Cu11Sb3 (Amm2) by DFT-r2SCAN -> elastic tensor component C11 191 GPa, elastic tensor component C12 102 GPa, elastic tensor component C13 107 GPa, elastic tensor component C22 165 GPa, elastic tensor component C23 90.1 GPa, elastic tensor component C33 134 GPa
Ba3Pd2As3 (Cmcm) by r2SCAN+rVV10 -> elastic tensor component C11 96.9 GPa, elastic tensor component C12 37.2 GPa, elastic tensor component C13 37.0 GPa, elastic tensor component C22 91.7 GPa, elastic tensor component C23 31.7 GPa, elastic tensor component C33 95.9 GPa
monoclinic V5W7 (C2/m) by DFT-r2SCAN -> elastic tensor component C46 -2.6 GPa
orthorhombic Ba2SrMg2 (Cmmm) by DFT-r2SCAN (remark: elastically unstable) -> elastic tensor component C44 -19.9 GPa, elastic tensor component C55 15.0 GPa, elastic tensor component C66 11.6 GPa